DFT results

At the r²SCAN+rVV10 level, thallium indium disulfide-II (space group R3̄m) shows a calculated density of 6.69 g/cm3, a ΔE vs. competing phases of -41 meV per atom and an E_coh of 3.50 eV per atom.
According to r2SCAN meta-GGA, Ca2FeH6 (space group Fm-3m) has a frequency of the highest optical mode at q = 0 neglecting LO–TO splitting of 1740 1/cm, a frequency of the lowest-lying optical mode of 215 1/cm and a ν(H) for oscillation in unison with its own images of 1183 1/cm.